According to PBEsol, B2 VMn has a near-Fermi-level density of states (DOS, window half-width ≈ 0.2 eV) of 0.351 states/eV per atom, a mean carrier speed at the Fermi energy of 5.314 10⁵ m/s, a Hill shear modulus of 127.9 GPa, a Hill-averaged Young's modulus of 330.6 GPa, a C11 of 532.9 GPa and a C12 of 131.9 GPa. At the WC level, CaRh₂Ge₂ (space group I4/mmm, No. 139) shows a near-Fermi-level density of states (DOS, window half-width ≈ 0.2 eV) of 0.317 states/eV per atom. At the AM05 level, NaTiSe₂ (space group R3̄m, No. 166) (in the unit cell of NaTiS₂) shows a near-Fermi-level density of states (DOS, window half-width ≈ 0.2 eV) of 0.528 states/eV per atom and a mean carrier speed at the Fermi energy of 3.624 10⁵ m/s. At the PBEsol level, TaTiC₂ (space group P6̄m2, No. 187) shows a near-Fermi-level density of states (DOS, window half-width ≈ 0.2 eV) of 0.287 states/eV per atom, a mean carrier speed at the Fermi energy of 6.069 10⁵ m/s, a Drude plasma energy ħω_p averaged over directions of 4.912 eV, a Drude ħω_p (ab-plane component) of 3.757 eV, a Drude plasma energy ħω_p along the c axis of 6.646 eV and a product of resistivity and electron mean free path, averaged over directions of 12.97 10⁻¹⁶ Ω m². According to r2SCAN, LiIn (space group Pm-3m) has a near-Fermi-level density of states (DOS, window half-width ≈ 0.2 eV) of 0.282 states/eV per atom, a Drude plasma energy ħω_p averaged over directions of 8.136 eV and a product of resistivity and electron mean free path, averaged over directions of 10.00 10⁻¹⁶ Ω m². At the optB88-vdW level, YMg (space group Pm-3m) (on the lattice of YZn) shows a near-Fermi-level density of states (DOS, window half-width ≈ 0.2 eV) of 1.006 states/eV per atom and a mean carrier speed at the Fermi energy of 3.123 10⁵ m/s. At the PBEsol level, CaCu2Si2 (space group I4/mmm) shows a near-Fermi-level density of states (DOS, window half-width ≈ 0.2 eV) of 0.303 states/eV per atom, a Drude plasma energy ħω_p averaged over directions of 5.912 eV, a Drude ħω_p (ab-plane component) of 5.524 eV, a Drude plasma energy ħω_p along the c axis of 6.620 eV, a product of resistivity and electron mean free path, averaged over directions of 11.97 10⁻¹⁶ Ω m² and an in-plane ρ_0 × λ (⊥ c) of 13.70 10⁻¹⁶ Ω m². According to r2SCAN, Zr2Ni (space group I4/mcm) (at 3 GPa) has a near-Fermi-level density of states (DOS, window half-width ≈ 0.2 eV) of 0.915 states/eV per atom, a Drude plasma energy ħω_p averaged over directions of 3.296 eV, a Drude ħω_p (ab-plane component) of 3.500 eV, a Drude plasma energy ħω_p along the c axis of 2.845 eV, a product of resistivity and electron mean free path, averaged over directions of 13.50 10⁻¹⁶ Ω m² and an in-plane ρ_0 × λ (⊥ c) of 12.52 10⁻¹⁶ Ω m². According to PBEsol, titanium nitride (in the unit cell of HfN) has a near-Fermi-level density of states (DOS, window half-width ≈ 0.2 eV) of 0.540 states/eV per atom, a mean carrier speed at the Fermi energy of 5.832 10⁵ m/s, a Hill shear modulus of 106.6 GPa, a Hill-averaged Young's modulus of 244.2 GPa, a C11 of 214.3 GPa and a C12 of 64.89 GPa. Experiment gives unstrained TiN (Fm-3m) a Young's modulus of 345 GPa. Experiment gives unstrained TiN (cubic, Fm-3m) a shear modulus of 192 GPa, a C11 of 631 GPa and a C12 of 165 GPa. According to r2SCAN, rutile-type osmium dioxide (biaxially strained by +1% in the (001) plane) has a near-Fermi-level density of states (DOS, window half-width ≈ 0.2 eV) of 0.400 states/eV per atom, a Drude plasma energy ħω_p averaged over directions of 3.376 eV, a Drude ħω_p (ab-plane component) of 3.487 eV, a Drude plasma energy ħω_p along the c axis of 3.140 eV, a product of resistivity and electron mean free path, averaged over directions of 16.84 10⁻¹⁶ Ω m² and an in-plane ρ_0 × λ (⊥ c) of 15.77 10⁻¹⁶ Ω m². At the vdW-DF-C09 level, YGa₂ (space group P6/mmm, No. 191) (under 1 GPa) shows a near-Fermi-level density of states (DOS, window half-width ≈ 0.2 eV) of 0.444 states/eV per atom and a mean carrier speed at the Fermi energy of 6.051 10⁵ m/s. At the PBEsol level, SbAl (space group Pmmn, No. 59) shows a near-Fermi-level density of states (DOS, window half-width ≈ 0.2 eV) of 0.435 states/eV per atom, a mean carrier speed at the Fermi energy of 8.840 10⁵ m/s, a Drude plasma energy ħω_p averaged over directions of 6.954 eV and a product of resistivity and electron mean free path, averaged over directions of 10.53 10⁻¹⁶ Ω m². According to LAK, YAg₂Sn (space group Fm3̄m, No. 225) has a near-Fermi-level density of states (DOS, window half-width ≈ 0.2 eV) of 0.324 states/eV per atom, a mean carrier speed at the Fermi energy of 8.168 10⁵ m/s, a Hill shear modulus of 12.22 GPa, a Hill-averaged Young's modulus of 34.59 GPa, a C11 of 70.79 GPa and a C12 of 66.58 GPa. At the TPSS level, D022 vanadium trialuminide (space group I4/mmm, No. 139) shows a near-Fermi-level density of states (DOS, window half-width ≈ 0.2 eV) of 0.183 states/eV per atom and a mean carrier speed at the Fermi energy of 2.158 10⁵ m/s. At the r2SCAN level, CrB-type molybdenum monoboride shows a near-Fermi-level density of states (DOS, window half-width ≈ 0.2 eV) of 0.427 states/eV per atom, a mean carrier speed at the Fermi energy of 5.949 10⁵ m/s, a Drude plasma energy ħω_p averaged over directions of 6.891 eV and a product of resistivity and electron mean free path, averaged over directions of 7.239 10⁻¹⁶ Ω m². At the r2SCAN level, Hf₃CN₂ (space group P3̄m1, No. 164) shows a near-Fermi-level density of states (DOS, window half-width ≈ 0.2 eV) of 0.250 states/eV per atom. At the r2SCAN level, H-phase Ti₂AlC (biaxially strained by -1% in the (0001) plane) shows a near-Fermi-level density of states (DOS, window half-width ≈ 0.2 eV) of 0.329 states/eV per atom, an energy difference ΔE with respect to the unstrained lattice of 3.243 meV per atom and an average in-plane normal stress (+ tensile, − compressive) of -3.763 GPa. At the rSCAN level, CsCl-type ZrZn shows a near-Fermi-level density of states (DOS, window half-width ≈ 0.2 eV) of 0.224 states/eV per atom. At the PBE level, NiAs-type scandium monotelluride (-2.4% [0001] uniaxial strain) shows a near-Fermi-level density of states (DOS, window half-width ≈ 0.2 eV) of 0.794 states/eV per atom, a mean carrier speed at the Fermi energy of 3.336 10⁵ m/s, an energy difference ΔE with respect to the unstrained lattice of 1.815 meV per atom and a uniaxial normal stress (compression negative) of -1.008 GPa. At the PBE level, TiAg (space group P4/nmm, No. 129) shows a near-Fermi-level density of states (DOS, window half-width ≈ 0.2 eV) of 0.595 states/eV per atom and a mean carrier speed at the Fermi energy of 4.014 10⁵ m/s. At the r2SCAN level, Zr₂CN (space group P4/mmm, No. 123) shows a near-Fermi-level density of states (DOS, window half-width ≈ 0.2 eV) of 0.230 states/eV per atom and a mean carrier speed at the Fermi energy of 8.717 10⁵ m/s. At the r2SCAN level, IrO2 (space group P42/mnm) (at 6 GPa) shows a near-Fermi-level density of states (DOS, window half-width ≈ 0.2 eV) of 0.457 states/eV per atom. At the PBEsol level, B2 IrAl (space group Pm3̄m, No. 221) (remark: doubtful) shows a near-Fermi-level density of states (DOS, window half-width ≈ 0.2 eV) of 0.313 states/eV per atom and a mean carrier speed at the Fermi energy of 4.156 10⁵ m/s. At the PBE level, LuPdGe (space group P63mc) shows a near-Fermi-level density of states (DOS, window half-width ≈ 0.2 eV) of 0.528 states/eV per atom. According to LDA, hcp calcium (input structure: Cmcm, No. 63) has a near-Fermi-level density of states (DOS, window half-width ≈ 0.2 eV) of 1.200 states/eV per atom, a mean carrier speed at the Fermi energy of 2.822 10⁵ m/s, a Drude plasma energy ħω_p averaged over directions of 2.864 eV, a Drude ħω_p (ab-plane component) of 2.612 eV, a Drude plasma energy ħω_p along the c axis of 3.311 eV and a product of resistivity and electron mean free path, averaged over directions of 22.09 10⁻¹⁶ Ω m². At the PBEsol level, gallium-I (uniaxially strained by +1% along [100], zero transverse strain) shows a near-Fermi-level density of states (DOS, window half-width ≈ 0.2 eV) of 0.227 states/eV per atom, a mean carrier speed at the Fermi energy of 7.824 10⁵ m/s, a Drude plasma energy ħω_p averaged over directions of 6.338 eV and a product of resistivity and electron mean free path, averaged over directions of 14.55 10⁻¹⁶ Ω m². According to r2SCAN, hexagonal rhenium diboride (space group P6₃/mmc, No. 194) has a near-Fermi-level density of states (DOS, window half-width ≈ 0.2 eV) of 0.196 states/eV per atom. At the WC level, ThCr2Si2-type ScCo₂Si₂ shows a near-Fermi-level density of states (DOS, window half-width ≈ 0.2 eV) of 0.502 states/eV per atom. According to LDA, B2 W₀.₅Mo₀.₅ has a near-Fermi-level density of states (DOS, window half-width ≈ 0.2 eV) of 0.524 states/eV per atom, a mean carrier speed at the Fermi energy of 6.560 10⁵ m/s, a Hill shear modulus of 146.7 GPa, a Hill-averaged Young's modulus of 380.9 GPa, a C11 of 546.1 GPa and a C12 of 199.3 GPa. According to LAK, alpha′-Ag₃In (space group Pm3̄m, No. 221) (remark: doubtful) has a near-Fermi-level density of states (DOS, window half-width ≈ 0.2 eV) of 0.316 states/eV per atom. At the PBEsol level, rock-salt cadmium telluride shows a near-Fermi-level density of states (DOS, window half-width ≈ 0.2 eV) of 0.435 states/eV per atom, a mean carrier speed at the Fermi energy of 5.902 10⁵ m/s and an E − E_ZB of 122.4 meV per atom. At the PBE level, MgPd₃ (space group I4/mmm, No. 139) shows a near-Fermi-level density of states (DOS, window half-width ≈ 0.2 eV) of 0.694 states/eV per atom and a mean carrier speed at the Fermi energy of 2.771 10⁵ m/s.